Calculated properties

compound & symmetry & system & theory & remark & result \\
\hline
Ru (ruthenium) & P63/mmc, No. 194 & niobium on a ruthenium site at a coherent twin boundary (CTB) on (10-11) & r²SCAN & not checked against measurements; the reference site may not be converged & ΔE_seg (smaller-volume site in the fault plane, negative = segregation favored) 0.202 eV; ΔE_seg (most favorable site near the fault, negative = segregation favored) -0.391 eV \\
α-cristobalite SiO2(101) with 4.9 single silanols per nm² & - & Si atom (in a molecule with no bond to the surface; bonded to 2 H and 2 N) of intact adsorbed SiH2(NEt2)2, coverage 0.61 per nm² & r2SCAN+rVV10 & - & d(Si–H) 1.48 Å; d(Si–N) 1.74 Å; vertical offset Δz from the highest non-H atom of the pre-adsorption surface 1.3 Å \\
magnesium at the [1-10] tilt Σ11 (113) symmetric coincidence-site-lattice grain boundary in FCC Cu & - & 1 solute atom per 0.85 nm² & GGA-PBEsol & the same calculation in r2SCAN missed its lab check & E_seg,min (from a bulk Cu substitutional site, negative if bound) -0.26 eV \\
the reaction SiH4* + Cl* → SiH3* + HCl* on MnP-type RhSi(011) & - & - & non-spin-polarized r2SCAN+rVV10//rev-vdW-DF2 in VASP & the same calculation in rev-vdW-DF2 missed its lab check; these minima needn't be the lowest & forward barrier height from the neighbouring reactant-side minimum to the transition state 1.395 eV; activation energy for the back reaction from the local minimum just after the saddle point 0.510 eV \\
InGaZnO4 in a low-density amorphous state at 5.24 g/cm³ & - & In atom (bonded to 5 O; 3.49 Å from the defect) at an O vacancy holding two H (charge +2; as one H on metal and a hydroxyl; the missing O was bonded to 2 Ga and 1 Zn; nearest metals Ga at 1.9 Å, Ga at 1.9 Å, Zn at 2.6 Å, In at 3.6 Å and Ga at 3.8 Å) & r²SCAN & such values missed their lab check, which had only other elements; a learned potential made the glass & ¹¹⁵In quadrupolar coupling constant C_Q -246 MHz; asymmetry parameter η of the electric field gradient tensor 0.63 \\
hydrogenated amorphous silicon carbonitride (a-SiCN:H, 39 at.% H, Si36N22C28H54 cell) & - & one CO molecule, at the minimum-energy site of one simulation cell, centre 2.22 Å from the closest atom of the guest-free glass, closest contact O···H = 2.52 Å & r2SCAN+rVV10 & not checked against measurements; the glass is a bond-switching model; for the intact gas, which may also react with the glass & solution energy (relative to the free gas, negative if bound) -0.22 eV; ΔZPE of dissolution 0.03 eV \\
Ti(N(CH3)2)Cl2 adsorbed on Si/Ti-terminated C54-TiSi2(131) (axes a < b < c) & - & - & rev-vdW-DF2 & - & minimum adsorbate–surface Ti–Si distance 2.57 Å; shortest Ti_ads–Ti_surf distance 3.01 Å; minimum adsorbate–surface N–Ti distance 2.09 Å; minimum adsorbate–surface C–Ti distance 2.57 Å; minimum adsorbate–surface Cl–Ti distance 2.38 Å; length of the Ti–N bond in the adsorbed state 2.06 Å \\
dangling bond of N3≡Ga• type near the Si3N4 interface with both polar faces of Al0.25Ga0.75N & - & 0.6 Å into the Al0.25Ga0.75N from interface 1, the metal face, (0001), of Al0.25Ga0.75N against Si3N4, total charge 0, reaction: Ga• + H2 → Ga-H + H & r2SCAN+rVV10 & one path at one site in one model; the released atom ends up bonded, not free; an end point may not be fully relaxed; not checked against measurements & energy of the final state with respect to the neutral dangling bond plus free H2 0.84 eV; total-energy change from separated reactants to separated products 1.09 eV \\
amorphous mixed oxide of indium, gallium and zinc in the atomic proportions 1:3:6 & - & O atom (neighbours Ga at 1.89 Å (which has 4 O), Ga at 1.90 Å (4 O), Ga at 1.91 Å (4 O)), defect-free, melt-quenched sample 4, broadened by 1 eV, energy scale aligned to the experimental peak of ZnO & r2SCAN with half a core hole & such values missed their lab check; a learned potential made the glass & photon energy at which the O K-edge absorption cross section first reaches 0.25 Mb 533.07 eV; centroid energy of the O K-edge absorption spectrum between 528 and 548 eV 539.09 eV; photon energy hν of the single maximum in the O K-edge photoabsorption cross-section 537.9 eV \\
interstitially C-doped Σ17 (1 -5 5)/(-7 -1 1) asymmetric GB (61.9°) in CoSi2 (C1, fluorite) & - & site at rank 97 of 107 in descending stability according to a machine-learned interatomic potential, solute atoms per area 0.99 nm⁻² & r²SCAN & not checked against measurements & energy change on segregation from the most stable site in bulk CoSi2 (negative for binding) 1.06 eV \\
gaseous MoF5(NHtBu)⁻ & - & doublet, anion of: (tert-butylamido)pentafluoromolybdenum & ωB97X-D3(BJ) & - & ZPE 4.068 eV \\
m-hafnium oxide & - & indium substitutional on hafnium (InHf), charge -1, atom: O with 3 Hf at 2.11 to 2.19 Å and 1 In at 2.39 Å, 2.4 Å from the defect & r²SCAN & - & ground-state Bader charge of O -1.34 e; Δq_Bader(O) relative to the pristine bulk 0.01 e \\
NiSi2 (nickel disilicide) & Fm-3m, No. 225 & single Si self-diffusion hop by the vacancy mechanism, hop length 2.69 Å, hop vector (0, 0, 0.5) in units of the lattice vectors a, b, c & r²SCAN & not checked against measurements; the real crystal may never be dilute in its defects & forward hop barrier 1.36 eV \\
lone cobalt adatom on a pseudomorphic Ag monolayer film on Pt(111) & - & - & r2SCAN+rVV10 & not checked against measurements; the slab's magnetism may be an artefact; the added element's arrangement is assumed & activation energy for adatom hopping along the easiest direction 0.053 eV \\
TiN(111), with a full layer of O in the places of the next N & - & surface O atom (bonded to 3 Ti; level with the surface's top heavy atom; one of 12 alike) & PBEsol ΔSCF on r2SCAN+rVV10 geometries & its lab check passed, but had no case like this; an idealized termination & O 1s binding energy (referenced to the Fermi level, calibrated to one measured line) 530.07 eV \\
an O vacancy near the interface of HfO2/SiO2 on Si(110) & - & 3.5 Å into the amorphous HfO2 from interface 2, the first interface of SiO2 with HfO2, at a site bonded to 3 Hf & HSE & one site in one model; one charge is only metastable; the glass itself may hold the carrier; the defect moves or rebonds away from this site; a lower structure may be missing; this method missed its lab check & ε(+2/+1) − E_VBM, Si 1.43 eV; distance of the (+2/+1) trap level below EC of Si -0.30 eV; defect level (+2/+1) above EV of a-SiO2 5.14 eV; trap depth below the conduction band of amorphous SiO2, +2/+1 transition 2.33 eV; defect level (+2/+1) above EV of a-HfO2 4.18 eV; trap depth below the conduction band of amorphous HfO2, +2/+1 transition 1.38 eV \\
aqueous conversion of [TeO2F2(OH)2]²⁻ (octahedral, singlet) to [TeO3F2]²⁻ (trigonal bipyramidal, singlet) & - & H₂O(l) used to balance the equation & PBE0-D3(BJ)/SMD//B3LYP-D4 with no outer waters & not checked against measurements & standard-state Gibbs free energy change (25 °C) -3.0 kJ mol⁻¹ \\
a-TiO2 (4.1 OH/nm²) & - & tetrakis(dimethylamido)titanium adsorbed on a full inhibitor layer of bis(dimethylamino)dimethylsilane (bound by SiMe2(NMe2)2 + H* → SiC4H12N* + C2H7N; 2.0 per nm²), less one molecule per cell,, A = 1.46 nm², P = 10 Pa & transition-state theory on optB88-vdW//r2SCAN+rVV10 & not checked against measurements; one patch of a glass that a learned potential made; with estimated vibrations & log10 of the equilibrium fractional coverage by the intact molecule at 250 °C, ignoring reactions -5.4 \\
gas-phase dissociation BH3(py)⁺ → BH3 + pyridine⁺ & - & py: pyridine & ωB97M-V//ωB97X-D3(BJ) & not checked against measurements & dissociation energy at 0 K 2.05 eV \\
5L-WSe2 in the AbA-BcB-AbA-BcB-AbA configuration & - & site order: bottom to top, uppercase = anion & HSE06 on r2SCAN+rVV10 geometries & not checked against measurements & valence band edge Ev at the zone centre relative to the vacuum above the top surface -5.214 eV; layer-resolved VBM weight (layer 1, numbered bottom to top) 6 %; layer-resolved VBM weight (layer 2, numbered bottom to top) 27 %; layer-resolved VBM weight (layer 3, numbered bottom to top) 36 %; layer-resolved VBM weight (layer 4, numbered bottom to top) 27 %; layer-resolved VBM weight (layer 5, numbered bottom to top) 6 % \\
the reaction cyclo[CH(SiCl2)CHCHCHCH]* → cyclo[CH(SiCl)CHCHCHCH]* + Cl* on Si-terminated IrSi(011) (axes b < a < c) & - & - & optB88-vdW//rev-vdW-DF2 & not checked against measurements & ΔEr (each adsorbed species calculated separately) 0.06 eV \\
GaAs(110), with one OH on each top Ga and one H on each top As & - & etch step *Ga + *OH + HBr(g) → *Ga-Br + H2O(g) (HBr turning OH into H2O), lateral cell area of 1.35 nm² & HSE06-D3(BJ)//r2SCAN+rVV10 & not checked against measurements; the surface is metastable, as it has a lower form & overall reaction energy, separated reactants to separated products -1.13 eV; E(adsorbed products) − E(separated reactants) -1.63 eV; E_des of the gaseous product 0.50 eV \\
gas-phase reaction Sb(iBu)Cl2 → SbCl2 + iBu & - & - & r2SCAN-D4//PBE0-D3(BJ) & - & BDE at 298 K 217.1 kJ mol⁻¹ \\
diamond cubic silicon & Fd-3m, No. 227 & aluminum on a lattice site adjacent to zinc on a lattice site (AlSi–ZnSi), charge 0, spin 1/2, about Cs symmetry, nucleus: Si with 4 Si at 2.35 to 2.36 Å, 2.35 Å from the atom with the most spin, mean of 2 alike & HSE & the cell is far too small for this state; the isotropic part lacks core polarization & eigenvalue of A(²⁹Si) closest to zero 3.54 MHz; ²⁹Si hyperfine parameter A2 (principal values ordered by magnitude) 4.20 MHz; ²⁹Si A-tensor eigenvalue of greatest magnitude -8.22 MHz \\